{"compound": "bare Ta(110)", "system": "ordered monolayer of the phosphonic acid C10H6F17O3P (R-PO(OH)2 → RPO3H* + ½ H2, R = 1H,1H,2H,2H-perfluorodecyl), 3.26 molecules per nm², 1 per cell", "method": "BEEF-vdW on rev-vdW-DF2 geometries", "remark": "this kind of calculation missed its lab check; such changes were mostly too negative", "work-function modification Δϕ due to the coating [eV]": -2.15}